Computed values

formula  symmetry  case  theory  remark  energy of defect formation with the Fermi level at the gap centre [eV]
LaNb$_7$O$_{12}$  P2$_1$/c  carbon atom occupying an oxygen lattice site (CO), site 2c at 0 0 0.5, in the growth that favours it most  r2SCAN with HSE06 band edges  further charges may be stable  2.04